First-principles data

When indium atom replacing selenium in a free-standing 1T-PtSe2 monolayer is calculated with rev-vdW-DF2 (remark: such values missed their lab check), the (1+/0) level relative to the valence band maximum is 0.51 eV, the donor ionization energy (1+/0) is 0.79 eV, the CTL (+1/0) w.r.t. vacuum is -5.35 eV, the acceptor ionization energy (0/1-) is 0.93 eV, the (0/1-) level's depth below the conduction band minimum is 0.38 eV and the CTL (0/-1) w.r.t. vacuum is -4.93 eV.
When vanadium replacing Al in B3 aluminum phosphide is calculated with DD-RSH-CAM (remark: less sure for a partly filled d or f shell; this method missed its lab check), the acceptor ionization energy (0/1-) is 2.04 eV and the (0/1-) level's depth below the conduction band minimum is 0.45 eV.
We ran DFT-r2SCAN on the (Zr_La + N_O) complex in hexagonal lanthanum oxide in P-3m1 (in its lowest form at each charge) (remark: its two charges lie on unlike sites or axes; not checked against measurements) and found that its (0/2-) level relative to the valence band maximum is 4.16 eV, its dε(0/-2)/dP, referenced to the VBM is 13 meV/GPa and its d(EC − ET)/dp, 0/-2 level is -11 meV/GPa.
When the (S_N + Mn_Ga) complex in gallium nitride (in its lowest form at each charge) is calculated with DD-r2SCAN (remark: the pair may not be bound; not checked against measurements), the (2+/1+) level relative to the valence band maximum is 0.51 eV, the dε(+2/+1)/dP, referenced to the VBM is 10 meV/GPa and the d(EC − ET)/dp, +2/+1 level is 28 meV/GPa.